wurtz-stannite copper zinc silicon sulfide, I(S) (site 2 of 3), 1 in 16 by r²SCAN+D4 → net spin moment of the cell 1 μB, largest spin moment on one atom 0.250 μB
SrZnC₂N₄ (No. 11), V(Sr)⁰, 32-atom cell by r2SCAN (remark: doubtful) → net spin moment of the cell 0.102 μB, largest spin moment on one atom 0.134 μB
Na₃InCl₆ (No. 163), V(Na)⁰ (site 2 of 2), 40-atom cell by TASK → net spin moment of the cell 1 μB, largest spin moment on one atom 0.073 μB
VSe₂H, v(H)⁰ in a sheet, 48-atom cell by r2SCAN → net spin moment of the cell 1 μB, largest spin moment on one atom 0.335 μB
ZnIn₂S₂Se₂ (No. 1), As(Se) (site 2 of 2), 1 in 10 by r2SCAN → net spin moment of the cell 1 μB, largest spin moment on one atom 0.434 μB
MnIr₃Al₂ (No. 164), Ge(Al), 1 in 12 by PBEsol (remark: doubtful) → net spin moment of the cell 25.11 μB
M'-type gadolinium tantalate, W(Gd), 1 in 4 by r2SCAN → net spin moment of the cell 24 μB, largest spin moment on one atom 6.762 μB
Cu₂SiS₃ (No. 36), Cd(Cu), 1 in 12 by MS-PBEl → net spin moment of the cell 0.996 μB, largest spin moment on one atom 0.195 μB
α-As2Te3 (C2/m), Mn substituting for Te (site 3 of 3), 1 in 18 by LDA (remark: doubtful: the moment doesn't fit the electron count, so bands are partly filled on this k-mesh) → net spin moment of the cell 3.994 μB, largest spin moment on one atom 4.280 μB
In₃Ga₅P₇As (No. 8), Ge(Ga) (site 2 of 5), 1 in 10 by PBEsol (remark: doubtful: it relaxed to a cell whose proportions differ from the given one's by over 8%) → net spin moment of the cell 0.220 μB, largest spin moment on one atom 0.031 μB
Ba₂TeS₄ (No. 11), Cl(S) (site 1 of 3), 1 in 16 by LDA (remark: doubtful: the moment doesn't fit the electron count, so bands are partly filled on this k-mesh) → net spin moment of the cell 0.756 μB, largest spin moment on one atom 0.100 μB
CrCo₃ (No. 221), W(Cr), 1 in 8 by r2SCAN (remark: doubtful) → net spin moment of the cell 33.49 μB
Zn₃SSe₂ (No. 119), As(Se), 1 in 10 by WC (remark: doubtful: the moment doesn't fit the electron count, so bands are partly filled on this k-mesh) → net spin moment of the cell 0.843 μB, largest spin moment on one atom 0.132 μB
HgGeF₆ (No. 148), In(Hg), 1 in 4 by r²SCAN+D3(BJ)-ATM (remark: doubtful) → net spin moment of the cell 0.000 μB, largest spin moment on one atom 0.000 μB
Mn₃Fe₃Ge₂ (No. 187), As(Ge) (site 1 of 2), 1 in 6 by PBEsol (remark: doubtful) → net spin moment of the cell 29.7 μB
SrTiP₂O₈ (No. 15), Si(P), 1 in 8 by PBEsol → net spin moment of the cell 0.987 μB, largest spin moment on one atom 0.269 μB
BaB2SnO6 (R-3), V substituting for Sn, 1 in 4 by revTPSS → net spin moment of the cell 1 μB, largest spin moment on one atom 0.990 μB
Cd₅ZnS₄Se₂ (No. 25), V(Cd)⁰ (next to 3 S and 1 Se), 24-atom cell by r2SCAN (remark: doubtful: the moment doesn't fit the electron count, so bands are partly filled on this k-mesh) → net spin moment of the cell 1.447 μB, largest spin moment on one atom 0.251 μB
ilmenite-type MgGeO3 (R-3), Ru substituting for Ge, 12.5% Ru by PBEsol → net spin moment of the cell 1.999 μB, largest spin moment on one atom 1.445 μB
fergusonite LaNbO4 (C2/c), Ge substituting for Nb, 1 in 4 by LDA → net spin moment of the cell 0.998 μB, largest spin moment on one atom 0.124 μB
CrIr₃ (No. 221), Ru(Cr), 1 in 8 by r²SCAN+rVV10 (remark: doubtful) → net spin moment of the cell 11.29 μB
Cs₅CuAs₂ (No. 166), Ba(Cs) (14-fold site), 1 in 20 by PBEsol (remark: doubtful: the moment doesn't fit the electron count, so bands are partly filled on this k-mesh) → net spin moment of the cell 0.750 μB, largest spin moment on one atom 0.086 μB
H4CrO2Cl2 (C2/m), F substituting for O, 1 in 6 by DD-RSH-CAM (remark: not the ground state) → net spin moment of the cell 13 μB
KNaRu₂O₆ (No. 15), Li(Na), 16.7% Li by r²SCAN+D3(BJ) (remark: not the ground state) → net spin moment of the cell 12 μB, largest spin moment on one atom 0.477 μB